one H2 molecule on free-standing monolayer 1H-MoS2 with one Mo vacancy (in its physisorption well) was studied in r2SCAN+rVV10 (remark: the molecule can also react with the sheet), where its maximum displacement of the membrane atoms equals 0.01 Å and its net magnetic moment equals 0.00 μB.
Within r2SCAN+rVV10, one H2 molecule on free-standing graphene with a divacancy (bound by physisorption) (remark: the molecule can also react with the sheet) is found to have a maximum displacement of the membrane atoms of 0.00 Å and a net magnetic moment of 0.00 μB.
Within r2SCAN+rVV10, one CH4 molecule on free-standing monolayer h-BN with a ten-atom hole (two fused rings) whose 8 rim atoms each carry one H (the relaxed defect's two sides differ, and one is called the upper, in its physisorption well on the way out below) is found to have a maximum displacement of the membrane atoms of 0.51 Å and a net magnetic moment of 0.00 μB.
Within r2SCAN+rVV10, one H2 molecule on free-standing pristine monolayer InSe (in its well within the opening) is found to have a maximum displacement of the membrane atoms of 0.12 Å and a net magnetic moment of 0.00 μB.